Computed values

crystal & symmetry & case & functional & remark & substitutional energy [eV] \\
\hline
hawleyite (cadmium monosulfide) & - & Cd-site In, site fraction 1/16 & SCAN & doubtful: it includes the strain energy of another functional's geometry & 0.88 \\
4H(b)-tantalum(IV) selenide & - & Se-site As (site 1 of 2), site fraction 1/24 & PBE+D3(BJ) & - & 0.99 \\
TaV4Cr & F-43m & Ta-site Nb, site fraction 1/4 & r2SCAN & - & 0.27 \\
antifluorite diberyllium boride & - & Be-site Si, site fraction 1/32 & PBEsol & doubtful: it includes the strain energy of another functional's geometry & -1.10 \\
GaAl5N6 & Cm & Sn substituting for Al (site 2 of 5), 1 in 10 & SevenNet-l3i5 (machine-learned potential) & - & 4.61 \\
molybdenite (moly disulfide) & P63/mmc & Mo-site W, site fraction 1/8 & PBE+D3(BJ) & - & 0.14 \\
MoSi3C4 & P3m1 & Si-site Sb (site 3 of 3), site fraction 1/12 & PET-OMAD-S (machine-learned potential) & - & 3.34 \\
BaThTe4 & C2/m & S substituting for Te (next to 1 Te), 1 in 24 & r2SCAN & - & -0.25 \\
ordered Cd0.4Zn0.6O & R3m & Zn-site Mg (site 1 of 3), site fraction 1/9 & PET-OMat-S (machine-learned potential) & - & -2.38 \\
β-trisilicon tetranitride & - & Si-site Al, site fraction 1/12 & PBE & doubtful: it includes the strain energy of another functional's geometry & 1.14 \\
Ge2PBr & - & P-site C in a sheet, +2% in-plane biaxial strain, 1 in 8 substituted & MACE-MPA-0 (machine-learned potential) & - & 1.67 \\
TiTaAl6 & Cmmm & Al-site Sn (site 3 of 3), +1.5% biaxial strain in the (001) plane ({110} in the parent tetragonal cell), 1/24 doping & PET-MAD-S 1.6 (machine-learned potential) & - & 1.11 \\